Simulation summary

crystal & symmetry & system & method & remark & γ_surf [J m⁻²] \\
\hline
cobalt nickel silicide CoNi3Si2 & No. 11 & (010)-oriented surface, 5.5 Å film & DFT-LDA & - & 2.74 \\
indium monobismuthide & No. 129 & (001)-oriented surface, 20.1 Å film & MACE-MPA-0 (machine-learned potential) & - & 0.13 \\
NaCl-type stannous selenide & - & (001)-oriented surface, 15.1 Å film & RPBE & - & 0.15 \\
Zr-Ga compound ZrGa2 & No. 65 & (010)-oriented surface, 19.5 Å film & DFT-LDA & doubtful: it includes the strain energy of another functional's geometry & 1.48 \\
GeSi3C & Cm & (010) surface, 7.1 Å film & DFT (r2SCAN) & doubtful: it includes the strain energy of another functional's geometry & 1.41 \\
FeCo2 & P-6m2 & (11-20) surface, 3.7 Å film & DFT (PBEsol) & - & 2.73 \\
ruthenium nickel silicide Ru2NiSi6 & No. 71 & (100)-oriented surface, 5.8 Å film & DFT (r2SCAN) & - & 1.42 \\
zirconium titanium nickel silicide ZrTiNiSi3 & No. 38 & (010)-oriented surface, 5.6 Å film & RPBE & doubtful: it includes the strain energy of another functional's geometry & 1.73 \\
rock-salt strontium monoxide & - & (110)-oriented surface, 3.6 Å film & DFT (PBE) & doubtful: it includes the strain energy of another functional's geometry & 0.87 \\
titanium nickel silicide TiNiSi & No. 129 & (001)-oriented surface, 18.6 Å film & DFT (PBE) & - & 1.80 \\
BiBaO2Br & No. 107 & (100)-oriented surface, 8.1 Å film & DFT (PBEsol) & - & 0.56 \\
Zn2SSe & R3m & (11-20) surface, 7.8 Å film & DFT (PBE) & doubtful: it includes the strain energy of another functional's geometry & 0.31 \\
Pb3C2Ge & No. 156 & (11-20)-oriented surface, 8.0 Å film & PET-MAD-S 1.6 (machine-learned potential) & - & 0.66 \\
hafnium zirconium nitride Hf4ZrN5 & No. 71 & (010)-oriented surface, 9.1 Å film & rev-vdW-DF2 & doubtful: it includes the strain energy of another functional's geometry & 1.95 \\
Nb-Ta-Mo compound NbTaMo2 & No. 225 & (110)-oriented surface, 9.0 Å film & DFT (PBE) & - & 2.61 \\
CsCl-type nickel monoaluminide & - & (110)-oriented surface, 12.1 Å film & AM05 & doubtful: it includes the strain energy of another functional's geometry & 2.01 \\